Calculated properties

An O atom (bonded to 3 In; 2.64 Å from the defect) at an O vacancy holding two H (charge 0; as two H on metals; the missing O was bonded to 4 In; nearest metals In at 1.7 Å, In at 2.4 Å, In at 2.4 Å, In at 2.8 Å and Zn at 3.7 Å) in amorphous In-Zn oxide (In:Zn = 2:1) was studied in r2SCAN meta-GGA (remark: such values missed their lab check; a learned potential made the glass; includes a lasting rearrangement of the glass), where its quadrupole coupling C_Q of ¹⁷O equals 4.32 MHz and its field-gradient asymmetry η equals 0.72.